Simulation summary

initially clean InP(110) after adsorption of 8.2 H atoms per nm², removal of one surface atom as InH3(g), lateral cell area of 1.47 nm² | r2SCAN+rVV10 (remark: not checked against measurements; an upper bound) | removal energy (at the easiest site found, with any ligands taken from the surface): 6.04 eV